Computed values

With r2SCAN+rVV10, we obtain for a free-standing (101) film of 6 cation layers cut from tetragonal (P42/nmc) Hf0.5Zr0.5O2 (indexed on a 3.6 × 3.6 × 5.2 Å cell, Hf and Zr in alternate planes, bare, doped with 1 Sr for Hf and 1 O vacancy per 45 Å² cell, dopants in the middle layers) (remark: not checked against measurements; the doped film is only metastable) a ⟨ECoN⟩ of Sr of 6.9, an average bond length d_avg at the Sr site of 2.390 Å, an average q_Bader(Sr) of 1.58 e, a shortest Sr–vacancy distance d(Sr–V_O) of 2.36 Å and an avg. bond-vector change (far from dopants) of 0.16 Å.